DFT (PBEsol) gives SnGe₄Si₇ (#156) (+3% (0001) biaxial strain, out-of-plane dimension fixed) a strain energy of 21.77 meV/atom and a mean in-plane stress (negative in compression) of 4.937 GPa.
DFT (PBEsol) gives GaZnMn₂ (#139) a B_0 of 136 GPa.